Calculated properties

tantalum niobium indium carbide (Ta3NbIn2C2) in P3m1; DFT (r2SCAN) (remark: metallic, and in good metals electrons carry most of the heat); bulk-to-shear modulus ratio 1.67; longitudinal speed of sound 5.27 km/s; transverse speed of sound 3.04 km/s; Debye-averaged speed of sound 3.38 km/s; T_D 402 K; lower limit of lattice thermal conductivity 1.0 W m⁻¹ K⁻¹